First-principles data

- Ta3Nb4Rh(110) surface (P4/mmm), 11.5 Å slab: optB88-vdW density of states within about 0.2 eV of the Fermi level 1.184 states/eV per atom
- Hf6CuZn5(001) surface (Immm), 20.7 Å slab: HSE03 density of states within about 0.2 eV of the Fermi level 0.555 states/eV per atom
- Sr2PbC3O9 (C2): AM05 calculated band gap 4.1 eV
- Pt3Al (Pm-3m), (311) surface, 4.7 Å film: HSE06 density of states within about 0.2 eV of the Fermi level 0.337 states/eV per atom
- MgLa2HfO6 (R-3): r²SCAN formation energy -3.6 eV per atom
- Zr3SnS8 (Cm): r2SCAN+D3(BJ) mean distance from Sn to its 6 nearest neighbours 2.571 Å, mean distance from Zr to its 6 nearest neighbours 2.567 Å
- scheelite ScVO4, Lu dopant on a vanadium site (Lu_V), 1 of 8 replaced: GGA-PBEsol substitution energy 2.5 eV
- SrIr6SiAs3 (P-6m2), neutral Ir vacancy (10-fold site), 33-atom cell: r2SCAN+SOC density of states within about 0.4 eV of the Fermi level 0.393 states/eV per atom
- MgSc2SnO6 (P-3m1): MACE-MPA-0 (machine-learned potential) (remark: doubtful: it relaxed to a cell whose proportions differ from the given one's by over 8%) bulk modulus 53 GPa
- LuAgTe2(100) surface (P-42_1m), 3.4 Å slab: GGA-PBEsol electron affinity 4.3 eV
- anti-PbCl2-type Rb2Te(010) surface, 5.5 Å slab: HSE06 electron affinity 0.9 eV; vs observed: Rb2Te (phase not stated): electron affinity 0.5 eV
- Fe2Si (P-3m1): GGA-PBEsol lattice constant a 3.883 Å, lattice constant c 4.776 Å; vs observed: a = 4.052 Å (hexagonal)
- Hf2PtSe3Te3, ultrathin sheet: vdW-DF3-opt2 electron affinity 4.7 eV
- Rh (Fm-3m), Si substituting for Rh, 1 in 27: HSEsol density of states within about 0.4 eV of the Fermi level 0.845 states/eV per atom
- half-Heusler HfRuSb(110) surface, 8.8 Å slab: HSE06 work function 4.0 eV
- Ca3Pt2Ga9 (C2/m), Mg dopant on a Ca site (Mg_Ca) (16-fold site), 1 of 6 replaced: N12 (remark: doubtful: it includes the strain energy of another functional's geometry) substitution energy 1.7 eV